Compound & Space group & System & observed & Theory & Calculated largest gap near EF [eV] & Calculated HOMO-LUMO gap [eV] \\
\hline
trigonal Cd3Mg3S5Se & P3m1 & neutral missing sulfur atom (site 3 of 5), cell size N_atoms = 36 & - & HSE06@PBE & 1.548 & 1.548 \\
cubic Si & I-43m & - & Si (phase not stated): band gap 1.17 eV (near 0 K) & HSE06@PBE & 1.964 & 1.964 \\
HfGeO4 & Cmmm & - & - & SCAN & 1.952 & 1.952 \\
rutile TiO2 & - & - & band gap 3.0 eV (rutile, bulk) & PBE0+D3(BJ) & 4.097 & 4.097 \\
tetragonal ordered AlP0.5As0.5 & P-4m2 & - & - & HSE06@PBE & 1.933 & 1.933 \\
In4PAs2Sb & P3m1 & neutral As-on-Sb antisite, 32-atom cell & - & B3LYP & 0.533 & 0.533 \\
tetragonal Ti2PbSrO6 & I4mm & hafnium replacing titanium, 1/6 substitution & Pb0.5Sr0.5TiO3 (alloy): optical gap 3.55 eV (film) & RPBE & 2.049 & 2.049 \\
Cu2S & P43212 & P substituting for S, 25% P & undoped Cu2S (P21/c): band gap 1.2 eV (indirect) & r2SCAN & 0.492 & 0.000 \\